[DD-PBE0 on HSE06 geometries] HfO2 [Pca21], F on O's site next to Ti on Hf's site, charge 0, spin 1/2, on the O site with 3 Hf at a mean 2.10 Å, about C1 symmetry, nucleus: Hf with 7 O at 2.04 to 2.23 Å, 3.33 Å from the atom with the most spin (remark: hardly checked against measurements for such a metal; the electron may be partly the host's own; the isotropic part lacks core polarization): isotropic hyperfine coupling constant of ¹⁷⁷Hf = 10.9 MHz, dipolar ¹⁷⁷Hf hyperfine coupling constant T (A∥ = a_iso + 2T) = -0.24 MHz